Computed values

| Compound | Symmetry | Theory | Mean atomic volume [A^3/atom] |
|---|---|---|---|
| rhombohedral Ba2AuO2Cl | R-3m | hybrid DFT (HSE06) | 26.1 |
| ScSb3Se4Te2 | Pm | r2SCAN+D3(BJ) | 28.2 |